{"compound": "single interstitial Mg atom in a-Al2O3", "system": "+2 charge state, average over supercells", "method": "r2SCAN", "remark": "not checked against measurements; a learned potential made the glass; a lower path may be missing", "migration barrier over 10 Å from the lowest-energy site [eV]": 2.89}
{"compound": "underdense amorphous InGaZnO4 of density 5.53 g/cm³", "system": "O atom (neighbours Ga at 1.82 Å (which has 4 O), Ga at 1.86 Å (4 O), Zn at 2.02 Å (4 O); 2.41 Å from the defect) at an O vacancy (charge +2; the missing O was bonded to 3 Ga and 1 Zn; nearest metals Ga at 2.1 Å, Zn at 2.3 Å, Ga at 2.4 Å, Ga at 2.4 Å and Ga at 3.1 Å)", "method": "LAK on r²SCAN geometries", "remark": "such values missed their lab check; a learned potential made the glass", "¹⁷O quadrupolar coupling constant C_Q [MHz]": 5.15, "η (EFG)": 0.58}
{"compound": "single Sb atom on a freestanding h-BN sheet, one layer thick, with one B atom removed", "method": "rev-vdW-DF2 on r²SCAN+rVV10 geometries", "remark": "the same calculation in r2SCAN+rVV10 missed its lab check", "−ΔE_ads at the most stable site, relative to the free atom [eV]": 8.39, "energy of the most strongly bound site measured from the adatom state on the pristine sheet [eV]": -8.22}
{"compound": "reaction O2* → 2 O* on Ru(0001) precovered with 1.3 chd per nm²", "system": "1.59 nm² cell, chd: 1,3-cyclohexadiene", "method": "harmonic transition-state theory on rev-vdW-DF2", "remark": "this method missed its lab check on clean surfaces' barriers; the search may have missed a lower arrangement of the layer; the saddle is mainly another motion than the bond's breaking", "log10(k_rev/s⁻¹) at 300 °C, per site at unit coverages": -19.3}
{"compound": "hydroxylated (101) face of α-cristobalite (SiO2) bearing 4.9 Q³ silanols per nm²", "system": "etch step (*O)3TiF + HF(g) + H2O(g) → (*O)2TiF2···*OH + H2O(g) (HF adding across the Ti-O back bond, with H2O as the proton's relay; Ti in place of the reacting Si atom), A_cell = 1.63 nm²", "method": "HSE06-D3(BJ)//r²SCAN+rVV10 with a ωB97M-V cluster correction", "remark": "not checked against measurements; a lower adsorbed state, with the proton already passed, may exist", "total binding energy of the two coadsorbed reactants relative to the free molecules and surface (negative if bound) [eV]": -1.43}
{"compound": "cubic BN", "system": "B-site La, electrically neutral, 1x10^20 defects/cc", "method": "PBEsol (partly with r²SCAN force constants) + T-matrix and Boltzmann transport", "remark": "the same calculation in r2SCAN missed its lab check; from a small supercell, whose images affect the defect strongly", "phonon thermal conductivity at 300 K with the defect's mass mismatch but unchanged force constants [W/m-K]": 330, "lattice thermal conductivity at 300 K with defect scattering from force-constant changes only [W/m-K]": 339}
{"compound": "amorphous HfO2 with 6.7 OH/nm²", "system": "reaction [C4H10O3P]H* + Hf(NMe2)4 → [C4H10O3P]Hf(NMe2)3* + HNMe2 (Hf(NMe2)4 = tetrakis(dimethylamido)hafnium) at a full inhibitor layer of butylphosphonic acid (bound by BuPO3H2 + OH* → PC4H10O3* + H2O; 3.3 per nm²), 1.19 nm² supercell, gas pressure 10 Pa", "method": "transition-state theory on HSE06-D3(BJ)//r²SCAN+rVV10", "remark": "not checked against measurements; from a constrained structure, not a true saddle; one patch of a glass that a learned potential made; the separated products may be too high; the top may be a constrained point on the way into the layer; with estimated vibrations", "log10 of net reaction events per site per second at 150 °C, disregarding competing reactions": -4.2, "log10 of net reaction events per site per second at 250 °C, disregarding competing reactions": -4.9, "log10 of net reaction events per site per second at 350 °C, disregarding competing reactions": -5.4}
{"compound": "free-standing monolayer 1H-MoS2 with a 21.8°, S-S-bonded 5-7 tilt boundary and one adsorbed Cr atom", "system": "at the minimum-energy position", "method": "r²SCAN+rVV10", "atom-to-midplane distance of the sheet [angstrom]": 0.00, "Bader charge of Cr [e]": 1.01, "μ_Cr (Hirshfeld) [μB]": 2.41, "M_tot [μB]": 0, "shortest Cr-S distance [angstrom]": 2.24, "shortest Cr-Mo distance [angstrom]": 2.68}
{"compound": "diamond cubic Si", "system": "vacancy–N complex (v_Si–N_Si), charge 0, Cs symmetry, local vibrational mode: the highest of 2", "method": "HSE06 at r²SCAN's lattice", "harmonic mode frequency ω (64-site supercell, Brillouin zone sampled at one point) [cm⁻¹]": 683}
{"compound": "gaseous GaMe(hfac)⁻", "system": "triplet, anion of: (hexafluoroacetylacetonato)(methyl)gallium", "method": "ωB97X-D3(BJ)", "remark": "a ground state's spin is unsure", "ZPE [eV]": 2.737}
{"compound": "monoclinic Ga2O3", "system": "interstitial Ti atom, in the lowest-energy configuration along its migration path", "method": "r2SCAN", "remark": "a rival form or path lies close; not checked against measurements", "relaxation volume for q = +4, E_F at the VBM [Å^3]": 14.5, "ΔV_rel (q = +4, E_F = E_C) [Å^3]": 43.3}
{"compound": "an O vacancy holding one H in amorphous In-Sn-Zn oxide (In:Sn:Zn = 3:1:2)", "system": "mean over sites, Fermi level at the conduction band minimum, against ½O2 and ½H2", "method": "DD-PBE0", "remark": "a learned potential made the glass; not checked against measurements; some of its traps are shallow in r2SCAN, and may ionise in a larger cell", "formation energy in charge state -1 [eV]": 4.32}